DFT results

Task: estimate the PBEsol + Landauer transport result for the C54 TiSi2(001) / about 5 Å of melt-quenched TaN / C54 TiSi2(001) junction (the lowest in energy of 3 small samples, listed from the bottom up, close-packed rows parallel, with a the shortest axis and c the longest) (remark: the same calculation in r2SCAN missed its lab check on sharp joins of pure metals; a learned potential made the glass; the film is partly ordered; the film has reacted with the leads).
Answer: RA 4.08 fΩ m², mean electron reflection probability 68.7 % and G/A (Landauer) 0.1682 ×10¹⁵ S/m²

Task: estimate the r2SCAN result for the (011) facet of titanium disilicide (Fddd, no. 70) (C54 structure, axes b < a < c, 16.7 Å slab, relaxed in the 1×1 cell, cut between atomic planes 2.08 Å apart, with Ti and Si outermost on both sides, for the Si atom 2.06 Å below the outermost atom) (remark: r2SCAN probably overstates the clean faces' magnetism).
Answer: z − z$_{bulk}$ (z along the outward surface normal) -0.04 Å, lateral displacement relative to the bulk-terminated position 0.03 Å, Bader charge -0.60 e and closest Si–Si separation 2.505 Å

Q: What does r²SCAN+rVV10 give for a single Rh adatom on W(110), with half a layer of O in threefold hollows (2×1)?
A: The shortest interatomic distance to W at the top of the lowest hopping barrier is 2.31 Å, the vertical distance above the clean surface's outermost atom at the saddle of the minimum-barrier hop is 0.81 Å, the q$_{Bader}$(TS), lowest-barrier hop is -0.29 e and the magnitude of the adatom's Hirshfeld magnetic moment (spin only) at the easiest hop's transition state is 0.00 μB.

Task: estimate the r²SCAN+rVV10 result for acetic acid adsorbed on Si(111), with one CH3 on each top Si atom (coverage 0.87 per nm², intact).
Answer: surface preparation energy (distortion to the adsorption geometry) 0.00 eV, adsorbate preparation energy 0.00 eV, interaction energy of the deformed adsorbate and surface -0.28 eV and nonlocal dispersion contribution to the adsorption energy -0.16 eV

Task: estimate the scalar-relativistic PBE0 result for a free pair of neutral lithium and iron atoms (ΔE = E$_{pair}$ − ΣE_atom, lowest electronic state identified) (remark: not checked against measurements).
Answer: interaction energy at a separation of 0.3 Å 705.2 eV, interaction energy at a separation of 0.35 Å 476.6 eV, interaction energy at a separation of 0.4 Å 334.2 eV, interaction energy at a separation of 0.45 Å 242.3 eV, interaction energy at a separation of 0.5 Å 180.5 eV and interaction energy at a separation of 0.6 Å 105.1 eV

Task: estimate the r²SCAN+rVV10 result for the etch step *AlH + *H → AlH2(g) (the Al is an adatom, and takes H from the terrace) on Al(111) whose terrace holds 8.2 H atoms per nm² (A = 1.10 nm² per surface cell) (remark: not checked against measurements; the open-shell product is less sure).
Answer: overall activation barrier including product desorption (maximum energy increase from any state to a subsequent one) 2.07 eV

Task: estimate the r2SCAN result for an O atom (bonded to 1 In and 2 Ga; 3.15 Å from the defect) at an O vacancy holding one H (charge +1; as H on metal; the missing O was bonded to 2 Ga and 1 Zn; nearest metals Ga at 1.8 Å, Zn at 1.8 Å, Ga at 2.9 Å, Zn at 3.8 Å and Ga at 3.9 Å) in InGaZnO$_{4}$ in the amorphous state (remark: not checked against measurements; a learned potential made the glass; without the cell's charged background, about 0.2 eV higher per unit of positive charge; with the core hole its sign may differ).
Answer: O 1s binding energy shift in the initial-state approximation, relative to the O mean in the pristine film 0.43 eV and ΔE$_{B}$(O 1s, initial state) with respect to the same site in the defect-free cell 0.08 eV

Q: What does r²SCAN+rVV10//rev-vdW-DF2 give for the SiH$_{3}$OH* ⟶ SiH$_{2}$OH* + H* dissociation on the mixed Ru/Si-terminated (110) facet of RuSi (CsCl type) (remark: the same calculation in rev-vdW-DF2 missed its lab check; it probably has a faster way to split)?
A: The E$_{a}$ from the adsorbed reactant is 0.44 eV and the E$_{TS}$ − E(gas-phase reactant) is -1.56 eV.